Simulation summary

crystal  case  functional  remark  ΔE vs. Pca2_1 [meV per formula unit]
tetragonal (P42/nmc) ZrO2 with Ta on 6.25% of the cation sites and N on 3.12% of the anion sites  stress-free, one quasi-random Zr30Ta2O62N2 cell  HSE06 on r2SCAN+rVV10 geometries  the same calculation in r2SCAN+rVV10 missed its lab check  32.3
antipolar orthorhombic (Pbca) Hf0.5Zr0.5O2 with Ca on 3.12% of the cation sites and Ta on 6.25% of the cation sites  stress-free, one quasi-random Zr15Hf14Ta2CaO64 cell  DFT (PBEsol)  not checked against measurements  -14.6
antipolar orthorhombic (Pbca) HfO2 with S on 6.25% of the anion sites  stress-free, Hf32O60S4 cell  DFT (r2SCAN)  not checked against measurements  -31.0
monoclinic (P21/c) HfO2 where La occupies 3.12% of the cation sites and H occupies 1.56% of the anion sites  stress-free, one quasi-random Hf31LaO63H cell  HSE06 on r2SCAN+rVV10 geometries  not checked against measurements  -55.0
Si/Ti co-doped orthorhombic Pbcn HfO2 with 3.12% Si and 3.12% Ti on the cation sites  stress-free, one quasi-random Hf30SiTiO64 cell  DFT (r2SCAN)  not checked against measurements  -3.9
oxygen-deficient antipolar Pbca HfO2 with cation fractions of 12.5% Gd and 6.25% Si compensated by vacancies at 3.12% of the oxygen positions  stress-free, one quasi-random Hf26Gd4Si2O62 cell  r2SCAN+rVV10  not checked against measurements; the polar phase is strongly distorted  -0.4
Sr-Mo co-doped m-HfO2 (P21/c), 3.12 cat% Sr and 3.12 cat% Mo  stress-free, one quasi-random Hf30SrMoO64 cell  DFT-LDA  not checked against measurements  -40.2
(La, H)-codoped Pbcn Hf0.5Zr0.5O2 with 6.25% of the cations replaced by La and 3.12% of the anions by H  stress-free, one quasi-random Hf15Zr15La2O62H2 cell  DFT (r2SCAN)  not checked against measurements  51.8
monoclinic (P21/c) ZrO2 with N on 3.12% of the anion sites and F on 3.12% of the anion sites  stress-free, Zr32O60N2F2 cell  r2SCAN+rVV10  not checked against measurements  -40.8
Al/V co-doped orthorhombic Pbcn HfO2 with 6.25% Al and 6.25% V on the cation sites  stress-free, one quasi-random Hf28Al2V2O64 cell  r2SCAN+rVV10  not checked against measurements  3.8
antipolar o-ZrO2 (Pbca) with 6.25% Tm cation substitution compensated by 1.56% vacancies on the O sublattice  stress-free, one quasi-random Zr30Tm2O63 cell  HSE06 on r2SCAN+rVV10 geometries  not checked against measurements  -3.2
Hf0.75Zr0.25O2 in the orthorhombic Pbcn structure with 3.12% Ca on the cation sublattice and 1.56% charge-compensating vacancies on the O sublattice  stress-free, one quasi-random Hf23Zr8CaO63 cell  r2SCAN+rVV10  not checked against measurements  94.9
non-polar orthorhombic (Pbcn) HfO2 with Mg on 3.12% of the cation sites and Nb on 6.25% of the cation sites  stress-free, one quasi-random Hf29Nb2MgO64 cell  DFT (r2SCAN)  not checked against measurements  10.4
oxygen-deficient antipolar Pbca ZrO2 with cation fractions of 3.12% La and 3.12% Sc compensated by vacancies at 1.56% of the oxygen positions  stress-free, one quasi-random Zr30LaScO63 cell  DFT (r2SCAN)  not checked against measurements  -9.4
tetragonal (P42/nmc) Hf0.5Zr0.5O2 doped with Si on 6.25% of the cation sites, plus uncompensated vacancies on 1.56% of the O sites  stress-free, one quasi-random Hf15Zr15Si2O63 cell  DFT (PBEsol)  the same calculation in r2SCAN+rVV10 missed its lab check; the tetragonal cell is distorted, and is tetragonal only on average  -8.8
ZrO2 (tetragonal, P42/nmc) with 6.25% of the anions replaced by S  stress-free, Zr32O60S4 cell  r2SCAN+rVV10  this method missed its lab check; the tetragonal cell is distorted, and is tetragonal only on average  41.7
antipolar orthorhombic (Pbca) Hf0.5Zr0.5O2 with Sc on 3.12% of the cation sites and H on 1.56% of the anion sites  stress-free, one quasi-random Zr16Hf15ScO63H cell  DFT (r2SCAN)  not checked against measurements  -9.6
tetragonal (P42/nmc) ZrO2 with Si on 6.25% of the cation sites and Ce on 6.25% of the cation sites  stress-free, one quasi-random Zr28Si2Ce2O64 cell  r2SCAN+rVV10  this method missed its lab check  -97.7
Ag-doped m-HfO2 (P21/c), 6.25 cat% Ag, with 4.69% compensating O vacancies  stress-free, one quasi-random Hf30Ag2O61 cell  DFT (PBEsol)  not checked against measurements  -53.0
P42/nmc-phase ZrO2 whose cation sites are 3.12% Al and whose anion sites are 1.56% H  stress-free, one quasi-random Zr31AlO63H cell  DFT (PBEsol)  the same calculation in r2SCAN+rVV10 missed its lab check  15.2
tetragonal P42/nmc HfO2 with Ca and Ta substituting 3.12% and 6.25% of the cations, respectively  stress-free, one quasi-random Hf29Ta2CaO64 cell  DFT (r2SCAN)  the same calculation in r2SCAN+rVV10 missed its lab check; the tetragonal cell is distorted, and is tetragonal only on average  55.6
monoclinic (P21/c) Hf0.5Zr0.5O2 with Na on 6.25% of the cation sites and compensating vacancies on 4.69% of the O sites  stress-free, one quasi-random Hf15Zr15Na2O61 cell  DFT (r2SCAN)  not checked against measurements  -55.6
Ga-doped m-Hf0.75Zr0.25O2 (P21/c), 6.25 cat% Ga, with 1.56% compensating O vacancies  stress-free, one quasi-random Hf23Zr7Ga2O63 cell  DFT-LDA  not checked against measurements  -42.3
Sc-P co-doped m-Hf0.5Zr0.5O2 (P21/c), 9.38 cat% Sc and 9.38 cat% P  stress-free, one quasi-random Hf13Zr13Sc3P3O64 cell  HSE06 on r2SCAN+rVV10 geometries  not checked against measurements  -111.9
antipolar o-Hf0.75Zr0.25O2 (Pbca) with 6.25% Gd cation substitution compensated by 1.56% vacancies on the O sublattice  stress-free, one quasi-random Hf23Zr7Gd2O63 cell  DFT (PBEsol)  not checked against measurements  -10.2
(La, F)-codoped Hf0.5Zr0.5O2 in the antipolar Pbca structure (3.12% cation and 1.56% anion substitution, respectively)  stress-free, one quasi-random Zr16Hf15LaO63F cell  HSE06 on r2SCAN+rVV10 geometries  not checked against measurements  -9.7
P42/nmc-phase ZrO2 whose cation sites are 6.25% La and whose anion sites are 3.12% H  stress-free, one quasi-random Zr30La2O62H2 cell  HSE06 on r2SCAN+rVV10 geometries  the same calculation in r2SCAN+rVV10 missed its lab check  27.3
Ca-doped m-Hf0.75Zr0.25O2 (P21/c), 6.25 cat% Ca, with 3.12% compensating O vacancies  stress-free, one quasi-random Hf23Zr7Ca2O62 cell  DFT (r2SCAN)  not checked against measurements  -45.1